DFT results

LuSi (#63), Lu_Si–Si_i defect pair, lowest-energy configuration found by RPBE + dilute-defect thermodynamics (remark: not checked against measurements) => apparent activation energy of defect formation at 300 °C in the perfectly stoichiometric compound 6.15 eV, effective formation energy at 300 °C with 0.2 at.% excess Lu 4.30 eV, effective formation energy at 300 °C with 0.2 at.% excess Si 7.39 eV
HfSi (#62), Hf_Si–Si_i defect pair, lowest-energy configuration found by PBEsol + dilute-defect thermodynamics (remark: not checked against measurements) => apparent activation energy of defect formation at 300 °C in the perfectly stoichiometric compound 7.73 eV, effective formation energy at 300 °C with 0.2 at.% excess Hf 5.39 eV, effective formation energy at 300 °C with 0.2 at.% excess Si 9.24 eV
Al$_{3}$Zr (#221), Zr-on-Al antisite defect (ZrAl) by RPBE + dilute-defect thermodynamics (remark: not checked against measurements) => apparent activation energy of defect formation at 300 °C in the perfectly stoichiometric compound 0.77 eV, effective formation energy at 300 °C with 0.2 at.% excess Al 1.55 eV, effective formation energy at 300 °C with 0.2 at.% excess Zr 0.00 eV
W$_{5}$Si$_{3}$ (#140), W self-interstitial ($\mathrm{W_{i}}$), non-split, open-site interstitial, lowest E$_{f}$ of those found by r2SCAN + dilute-defect thermodynamics (remark: not checked against measurements) => apparent activation energy of defect formation at 300 °C in the perfectly stoichiometric compound 5.99 eV, effective formation energy at 300 °C with 0.2 at.% excess Si 6.49 eV, effective formation energy at 300 °C with 0.2 at.% excess W 5.80 eV
Al$_{3}$Nb (#139), Nb_Al–Al_i defect pair, minimum-energy arrangement from the configurations searched, D022-type crystal by PBEsol + dilute-defect thermodynamics (remark: not checked against measurements) => apparent activation energy of defect formation at 300 °C in the perfectly stoichiometric compound 6.19 eV, effective formation energy at 300 °C with 0.2 at.% excess Al 7.93 eV, effective formation energy at 300 °C with 0.2 at.% excess Nb 4.88 eV
Mo5Si3 (I4/mcm), Si on Mo's site, site of multiplicity 16 and symmetry m.. by r2SCAN + dilute-defect thermodynamics (remark: not checked against measurements) => apparent activation energy of defect formation at 300 °C in the perfectly stoichiometric compound 2.47 eV, effective formation energy at 300 °C with 0.2 at.% excess Mo 3.60 eV, effective formation energy at 300 °C with 0.2 at.% excess Si 0.77 eV
ZrAl (#63), Zr vacancy (VZr) by RPBE + dilute-defect thermodynamics (remark: the same calculation in r2SCAN missed its lab check on diffusion in compounds) => apparent activation energy of defect formation at 300 °C in the perfectly stoichiometric compound 2.76 eV, effective formation energy at 300 °C with 0.2 at.% excess Al 2.16 eV, effective formation energy at 300 °C with 0.2 at.% excess Zr 3.37 eV
ScSi (#63), Si vacancy (VSi) by r2SCAN + dilute-defect thermodynamics (remark: this method missed its lab check on diffusion in compounds) => apparent activation energy of defect formation at 300 °C in the perfectly stoichiometric compound 2.12 eV, effective formation energy at 300 °C with 0.2 at.% excess Sc 0.00 eV, effective formation energy at 300 °C with 0.2 at.% excess Si 3.61 eV
Re$_{2}$Al (#139), Al self-interstitial ($\mathrm{Al_{i}}$), Al-Re dumbbell on the Re site, approximately along ⟨01-1⟩ by PBEsol + dilute-defect thermodynamics (remark: not checked against measurements) => apparent activation energy of defect formation at 300 °C in the perfectly stoichiometric compound 7.59 eV, effective formation energy at 300 °C with 0.2 at.% excess Al 6.65 eV, effective formation energy at 300 °C with 0.2 at.% excess Re 8.53 eV
HfSi$_{2}$ (#63), Si self-interstitial ($\mathrm{Si_{i}}$), non-split, open-site interstitial, lowest E$_{f}$ of those found by r2SCAN + dilute-defect thermodynamics (remark: not checked against measurements) => apparent activation energy of defect formation at 300 °C in the perfectly stoichiometric compound 3.54 eV, effective formation energy at 300 °C with 0.2 at.% excess Hf 4.17 eV, effective formation energy at 300 °C with 0.2 at.% excess Si 3.23 eV
NiSi$_{2}$ (#225), Si_Ni–Ni_i defect pair, lowest-energy configuration found by RPBE + dilute-defect thermodynamics (remark: not checked against measurements; which defect holds an off-stoichiometry is unsure) => apparent activation energy of defect formation at 300 °C in the perfectly stoichiometric compound 3.02 eV, effective formation energy at 300 °C with 0.2 at.% excess Ni 3.33 eV, effective formation energy at 300 °C with 0.2 at.% excess Si 2.67 eV
Cu$_{3}$Al (#59), Cu-on-Al antisite defect (CuAl), a < b setting by PBEsol + dilute-defect thermodynamics (remark: not checked against measurements) => apparent activation energy of defect formation at 300 °C in the perfectly stoichiometric compound 0.39 eV, effective formation energy at 300 °C with 0.2 at.% excess Al 0.77 eV, effective formation energy at 300 °C with 0.2 at.% excess Cu 0.01 eV
CaSi2 (R-3m), Si vacancy, site of multiplicity 6 and symmetry 3m, lowest such form found by r2SCAN + dilute-defect thermodynamics (remark: this method missed its lab check on diffusion in compounds) => apparent activation energy of defect formation at 300 °C in the perfectly stoichiometric compound 0.99 eV, effective formation energy at 300 °C with 0.2 at.% excess Ca 0.00 eV, effective formation energy at 300 °C with 0.2 at.% excess Si 1.48 eV
Zr$_{4}$Al$_{3}$ (#191), Zr vacancy (VZr), Wyckoff multiplicity 2, site symmetry 6mm by r2SCAN + dilute-defect thermodynamics (remark: this method missed its lab check on diffusion in compounds; uses lower magnetic states in which it wasn't relaxed) => apparent activation energy of defect formation at 300 °C in the perfectly stoichiometric compound 2.32 eV, effective formation energy at 300 °C with 0.2 at.% excess Al 1.63 eV, effective formation energy at 300 °C with 0.2 at.% excess Zr 3.00 eV
Mo$_{3}$Si (#223), Si_Mo–Mo_i defect pair, lowest-energy configuration found by RPBE + dilute-defect thermodynamics (remark: not checked against measurements) => apparent activation energy of defect formation at 300 °C in the perfectly stoichiometric compound 5.88 eV, effective formation energy at 300 °C with 0.2 at.% excess Mo 7.16 eV, effective formation energy at 300 °C with 0.2 at.% excess Si 4.60 eV
Al2Sc (Fd-3m), Al on Sc's site by RPBE + dilute-defect thermodynamics (remark: not checked against measurements) => apparent activation energy of defect formation at 300 °C in the perfectly stoichiometric compound 1.38 eV, effective formation energy at 300 °C with 0.2 at.% excess Al 0.00 eV, effective formation energy at 300 °C with 0.2 at.% excess Sc 2.75 eV
TiSi$_{2}$ (#70), Si-on-Ti antisite defect (SiTi), a < b < c by r2SCAN + dilute-defect thermodynamics (remark: not checked against measurements) => apparent activation energy of defect formation at 300 °C in the perfectly stoichiometric compound 3.21 eV, effective formation energy at 300 °C with 0.2 at.% excess Si 0.00 eV, effective formation energy at 300 °C with 0.2 at.% excess Ti 5.56 eV
Hf$_{2}$Si (#140), Si self-interstitial ($\mathrm{Si_{i}}$), non-split, open-site interstitial, lowest E$_{f}$ of those found by r2SCAN + dilute-defect thermodynamics (remark: not checked against measurements) => apparent activation energy of defect formation at 300 °C in the perfectly stoichiometric compound 4.72 eV, effective formation energy at 300 °C with 0.2 at.% excess Hf 7.34 eV, effective formation energy at 300 °C with 0.2 at.% excess Si 2.92 eV
Al$_{4}$Ca (#139), Ca-on-Al antisite defect (CaAl), site of multiplicity 4 and symmetry -4m2 by PBEsol + dilute-defect thermodynamics (remark: not checked against measurements) => apparent activation energy of defect formation at 300 °C in the perfectly stoichiometric compound 2.89 eV, effective formation energy at 300 °C with 0.2 at.% excess Al 3.40 eV, effective formation energy at 300 °C with 0.2 at.% excess Ca 0.33 eV
Al$_{3}$Ni (#62), Ni-on-Al antisite defect (NiAl), Wyckoff multiplicity 8, site symmetry 1 by PBEsol + dilute-defect thermodynamics (remark: not checked against measurements) => apparent activation energy of defect formation at 300 °C in the perfectly stoichiometric compound 1.05 eV, effective formation energy at 300 °C with 0.2 at.% excess Al 2.46 eV, effective formation energy at 300 °C with 0.2 at.% excess Ni 0.00 eV
OsSi (#221), Si-on-Os antisite defect (SiOs) by r2SCAN + dilute-defect thermodynamics (remark: not checked against measurements; uses lower magnetic states in which it wasn't relaxed) => apparent activation energy of defect formation at 300 °C in the perfectly stoichiometric compound 2.92 eV, effective formation energy at 300 °C with 0.2 at.% excess Os 4.69 eV, effective formation energy at 300 °C with 0.2 at.% excess Si 1.14 eV
Al$_{2}$Ti (#65), Ti vacancy (VTi), a < b setting by r2SCAN + dilute-defect thermodynamics (remark: this method missed its lab check on diffusion in compounds; uses lower magnetic states in which it wasn't relaxed) => apparent activation energy of defect formation at 300 °C in the perfectly stoichiometric compound 1.42 eV, effective formation energy at 300 °C with 0.2 at.% excess Al 0.64 eV, effective formation energy at 300 °C with 0.2 at.% excess Ti 2.19 eV
Cu$_{2}$Al$_{3}$ (#164), Al self-interstitial ($\mathrm{Al_{i}}$), non-split, open-site interstitial, lowest E$_{f}$ of those found by RPBE + dilute-defect thermodynamics (remark: not checked against measurements) => apparent activation energy of defect formation at 300 °C in the perfectly stoichiometric compound 1.16 eV, effective formation energy at 300 °C with 0.2 at.% excess Al 1.16 eV, effective formation energy at 300 °C with 0.2 at.% excess Cu 1.17 eV
Al$_{3}$Ti (#139), Ti_Al–Al_i defect pair, minimum-energy arrangement from the configurations searched, D022-type crystal by RPBE + dilute-defect thermodynamics (remark: not checked against measurements) => apparent activation energy of defect formation at 300 °C in the perfectly stoichiometric compound 3.82 eV, effective formation energy at 300 °C with 0.2 at.% excess Al 4.73 eV, effective formation energy at 300 °C with 0.2 at.% excess Ti 2.89 eV